{"compound": "P diffusion along the Σ11 (113)[1-10] symmetric tilt grain boundary in fcc Ir", "method": "DFT (PBEsol)", "remark": "the same calculation in r2SCAN missed its lab check", "E_seg relative to the most stable bulk Ir site (negative = bound) [eV]": -0.98}